When YB3O6 [C2/c] is calculated with r2SCAN+rVV10, the enthalpy of formation is -3.01 eV per atom.
When orthorhombic V2Mn2Fe2Si5 [#72] is calculated with r²SCAN, the crystal density is 5.86 g/cm3, the energy relative to the most stable decomposition products is 15 meV atom⁻¹, the crystal binding energy relative to isolated atoms is 4.81 eV per atom and the electronic DOS g(E_F) is 0.56 per eV per atom.
We ran HSE on tetragonal Cu2GeO4 [#132] and found that its mean altermagnetic spin-splitting energy calculated with the HSE06 hybrid functional is 0.028 eV.
We ran r2SCAN+U on tetragonal ferric antimonate (FeSbO4) [#109] and found that its B_0 is 206 GPa.
We ran r2SCAN+rVV10 on monoclinic CuIn3Te5 [#8] and found that its magnetization M is 0.00 μB per atom.
We ran r2SCAN+rVV10 on hexagonal RaRhCuH6 [#176] and found that its magnetization M is 0.00 μB per atom.
When tetragonal Lu2Zn2O5 [#122] is calculated with r²SCAN, the enthalpy of formation is -2.73 eV per atom.
We ran r²SCAN on Li6BeI8 [Fm-3m] and found that its crystal density is 4.20 g/cm3, its energy relative to the most stable decomposition products is 94 meV atom⁻¹ and its crystal binding energy relative to isolated atoms is 2.71 eV per atom.
We ran a test of r2SCAN+rVV10's magnetic order (no splitting calculated) on monoclinic VSCl [#9] (remark: not an altermagnet) and found that its mean altermagnetic spin-splitting energy calculated with the HSE06 hybrid functional is 0.000 eV.
We ran r²SCAN on trigonal V11MnGa6N6 [#157] and found that its cell volume per atom is 11.7 Å3/atom.
We ran G0W0@HSE06 with spin-orbit coupling on half-Heusler LiInSn [#216] and found that its E_inv (G0W0, negative for inverted bands) is -0.04 eV, its class margin from G₀W₀ quasiparticle energies is 0.04 eV and its lasting inversion energy from one-shot GW is -0.04 eV.
We ran r²SCAN on orthorhombic Zn3MnVN4 [#36] and found that its crystal density is 5.59 g/cm3, its crystal binding energy relative to isolated atoms is 3.96 eV per atom and its electronic DOS g(E_F) is 0.115 per eV per atom.
When triclinic Y4ZrSi [#2] is calculated with r²SCAN, the crystal density is 4.66 g/cm3, the energy relative to the most stable decomposition products is 86 meV atom⁻¹, the crystal binding energy relative to isolated atoms is 4.77 eV per atom and the electronic DOS g(E_F) is 0.86 per eV per atom.
We ran r2SCAN+rVV10 on monoclinic CuNbCO5 [#14] and found that its largest site-resolved magnetic moment is 0.67 μB, its μ_0M is 0.00 T and its energy by which FM order is favored over the best competing order is -29.8 meV per magnetic atom.
We ran r²SCAN on monoclinic Sr2Al2O5 [#14] and found that its cell volume per atom is 13.7 Å3/atom.
When V2O3 (monoclinic) is measured, the ordered moment is 1.2 μB (for V, low-temperature phase). When orthorhombic divanadium trioxide (V2O3) [#33] is calculated with r2SCAN+U, the largest site-resolved magnetic moment is 1.54 μB, the μ_0M is 0.65 T and the energy by which FM order is favored over the best competing order is -5 meV per magnetic atom.
When trigonal Co2Ga3 [#164] is calculated with r²SCAN, the cell volume per atom is 13.5 Å3/atom.
When PtAlCrSe4 [Imma] is calculated with r2SCAN+rVV10, the enthalpy of formation is -0.62 eV per atom.
We ran r²SCAN on Bi2S5 [C2] and found that its magnetization M is 0.00 μB per atom.
We ran r²SCAN on tetragonal Fe2Pd3CuAl6 [#123] and found that its cell volume per atom is 13.4 Å3/atom.
When In2CrTe6 [C2/m] is calculated with r2SCAN+rVV10, the crystal density is 5.87 g/cm3, the energy relative to the most stable decomposition products is 131 meV atom⁻¹, the crystal binding energy relative to isolated atoms is 2.91 eV per atom and the electronic DOS g(E_F) is 0.18 per eV per atom.
We ran HSE06 fit to orders on rhombohedral LaCuRe2O6 [#155] (transition: Néel) and found that its mean-field T_N from exchange constants fitted to magnetic orderings in HSE06 is 1410 K, its Curie-Weiss temperature from HSE06 energy mapping is -1686 K, its width of the magnon spectrum from mapping HSE06 energies of magnetic orders onto a spin model is 245 meV and its magnon speed from a fit to HSE06 energies of magnetic configurations is 80.5 km/s.
We ran r2SCAN+DMFT at 600 K with a fixed double counting on VTe2 [C2/m] (double counting: fixed, bands: r2scan, kelvin: 600) and found that its minimum of the magnetic-ion character at the VBM and at the CBM (DMFT, 0 if gapless or if the gap is set by a wide band) is 0.00 %.
When monoclinic Sc3BSe6 [#12] is calculated with r2SCAN+rVV10, the cell volume per atom is 23.3 Å3/atom.
We ran r²SCAN on K2LiAlH6 [Fm-3m] (remark: the crystal is unstable) and found that its H2 release energy is 1.01 eV per molecule.
When orthorhombic NbNiC [#51] is calculated with r²SCAN, the cell volume per atom is 11.3 Å3/atom.
When monoclinic Co3Sn3As4 [#14] is calculated with r2SCAN+rVV10, the crystal density is 7.65 g/cm3, the energy relative to the most stable decomposition products is 59 meV atom⁻¹, the crystal binding energy relative to isolated atoms is 3.89 eV per atom and the electronic DOS g(E_F) is 0.40 per eV per atom.
When the triclinic SbBr2Cl9(1 -1 0) surface [#2] is calculated with r2SCAN+rVV10, the E_surf is 0.12 J/m².
When LaPO4 (P21/c) is measured, the band gap is 8.7 eV. When tetragonal lanthanum(III) phosphate (LaPO4) [#88] is calculated with r²SCAN, the computed min. direct gap is 5.05 eV.
We ran r2SCAN+rVV10 on tetragonal NbCuSiSb [#99] and found that its cell volume per atom is 16.4 Å3/atom.
We ran PBEsol+DMFT at 600 K with a fixed double counting, paramagnetic on V2CrMn4Ga [I4/mmm] (double counting: fixed, kelvin: 600) and found that its paramagnetic DMFT band gap is 0.0 eV, its DMFT mass renormalization is 2.80, its γ per formula unit (DMFT) is 73.2 mJ/(mol K²), its max. long-lived local moment m_z (DMFT, PM phase) is 1.50 μB and its maximum DMFT instantaneous local moment √⟨m_z²⟩ is 2.65 μB.
We ran GGA-PBEsol on tetragonal Y7Zn2H10 [#139] and found that its crystal density is 4.89 g/cm3, its energy relative to the most stable decomposition products is 3 meV atom⁻¹ and its electronic DOS g(E_F) is 0.32 per eV per atom.